DFT results

Zr2Pd2InSb [I-42d], Cu substitutional on Pd (Cu_Pd), site fraction 1/8 by HSE (remark: doubtful: it includes the strain energy of another functional's geometry) -> energy of substitution 2.0 eV
Cu2Sb-type MnAlGe, Hg substitutional on Al (Hg_Al), site fraction 1/8 by DFT-LDA (remark: doubtful: it includes the strain energy of another functional's geometry) -> energy of substitution 1.2 eV
Mg2SiO4 [Cmc21], Ga substitutional on Si (Ga_Si), site fraction 1/6 by DFT-LDA (remark: doubtful: the moment doesn't fit the electron count, so bands are partly filled on this k-mesh) -> total spin magnetic moment of the cell 0.677 μB, largest local magnetic moment (spin contribution) 0.113 μB
BaIr4Ge6 [I-42m], neutral Ge-site vacancy (V_Ge) (site 2 of 2), 33-atom host supercell by GGA-PBEsol -> DOS within ~0.4 eV of EF 0.273 states/eV per atom
Sr2ZnNBi [P21/m] by GGA-PBEsol -> B0 46 GPa
CdZn5SSe5 [P3m1], neutral Zn vacancy (site 5 of 5), 36-atom cell by r²SCAN (remark: doubtful: the moment doesn't fit the electron count, so bands are partly filled on this k-mesh) -> total spin magnetic moment of the cell 0.635 μB, largest local magnetic moment (spin contribution) 0.080 μB
Pd2Au4In3, slab cut parallel to the (001) plane, slab thickness of about 8 Å, surface indexed in the ordered cell by HSE -> electron work function 4.6 eV
CoO [P63mc] by GGA-PBEsol (remark: not the ground state) -> total magnetic moment per atom 0.6 Bohr magnetons per atom
TaW3Mo2N6 [Cm], neutral Ta-on-W antisite (Ta_W) (site 3 of 3), 36-atom host supercell by r²SCAN -> DOS within ~0.4 eV of EF 0.460 states/eV per atom
SrMg2P2O8 [P-3], (10-11) surface, 3.9 Å thin film by r²SCAN+rVV10 -> E_vac − E_VBM 6.8 eV
Hf2PtSe3Te3 [Cm], freestanding sheet, 2 monolayers by HSE06+D3 (remark: doubtful: the cells may differ in a second way, such as a distortion that only some of them made, so their differences needn't come from the stated change) -> calculated VBM–CBM gap 0.8 eV
Ca2LaSbO6 [P21/c], (0 0 1) surface, 8.2 Å thin film by MACE-MPA-0 (machine-learned potential) (remark: doubtful: the cells may differ in a second way, such as a distortion that only some of them made, so their differences needn't come from the stated change) -> surface energy 1.2 J/m2